With r2SCAN+D4, we obtain for Hg3 Ra5 Sb1 (space group Cmcm, #63) a density ρ of 8.05 g/cm3, a signed distance to the hull of all other phases (positive above) of 57 meV atom⁻¹ and a D(EF) of 0.58 per eV per atom. Calculations on As1 B3 Ca9 O9 Sb2 (space group P63/mmc, #194) with r2SCAN meta-GGA yield a density ρ of 3.33 g/cm3, a signed distance to the hull of all other phases (positive above) of 0 meV atom⁻¹ and an atomisation energy per atom of 5.56 eV/atom. With the Bethe-Salpeter equation (on r2SCAN's bands), we obtain for Bi1 Hf15 O48 Rh1 Ti7 (space group Cmm2, #35) a lowest singlet exciton binding energy from the Bethe–Salpeter equation of 0.347 eV. Calculations on a copper dopant on a zinc site in Al1 P1 S1 Zn1 (space group Pna21, #33) with r2SCAN, against HSE06's band edges yield a donor energy level below the bottom of the conduction band of 3.12 eV, a Cu acceptor level above the valence band maximum of 1.20 eV and a min(ET − EV, EC − ET) for the deepest defect level of 1.20 eV. With DFT (PBEsol), we obtain for the (210) surface of Pt2GaO6 (space group P42/mnm) a specific surface energy of 1.7 J m⁻². Calculations on Gd2MgHfO6 (space group Ibca) with r2SCAN meta-GGA yield a max. atomic moment of 6.84 Bohr magnetons, a μ_0M_s of 0.00 T and a lowest energy among non-FM spin configurations, referenced to FM of -3 meV per magnetic atom. Calculations on Al1 O2 Ti4 (space group P63/mmc, #194) with r2SCAN meta-GGA yield a bulk elastic modulus of 180 GPa. Calculations on Pd19 Tl5 (space group Pmmm, #47) with r2SCAN meta-GGA yield a density ρ of 12.96 g/cm3, a signed distance to the hull of all other phases (positive above) of 10 meV atom⁻¹, an atomisation energy per atom of 3.88 eV/atom and a D(EF) of 0.57 per eV per atom. With r2SCAN meta-GGA, we obtain for Pb1 W2 (space group I4/mmm, #139) a volume per atom of 21 Å^3/atom. With r2SCAN meta-GGA, we obtain for Hf2 Lu2 Mn1 N5 (space group C2/m, #12) an elastic shear modulus of 149 GPa and a Young's modulus of elasticity of 363 GPa. With r2SCAN meta-GGA, we obtain for Mn1 N4 Ti3 (space group P4/mmm, #123) a volume per atom of 9 Å^3/atom. Calculations on Ag1 Ga1 P2 S6 (space group Pbca, #61) with r2SCAN+rVV10 yield a formation energy from the elements of -0.4 eV/atom. Calculations on Al2 Mo1 Os3 (space group P-3m1, #164) with r2SCAN, from the Fermi surface yield a ⟨ħω_p⟩ of 1.91 eV. Calculations on In8W7Se14S8 (space group R3) with r2SCAN meta-GGA yield a bulk elastic modulus of 26 GPa. Calculations on Ga2 Ir2 Sn1 (111) (space group Pbcn, #60) with r2SCAN meta-GGA yield a work function φ of 4.5 eV. With r2SCAN meta-GGA, we obtain for a neutral nickel vacancy defect in Hf3 Ni1 Pt2 (space group C2/c, #15) (Ni-rich) a formation energy of 2.0 eV.